acetylacetone (enol) adsorbed on amorphous SiO2 with 4.1 OH per nm², coverage 0.69 per nm², intact by rev-vdW-DF2//r²SCAN+rVV10 (remark: the same calculation in r2SCAN+rVV10 missed its lab check; one small patch, and a learned potential made the glass; the surface is metastable, as it has a lower form) → E_slab+ads − E_slab − E_ads,free -1.07 eV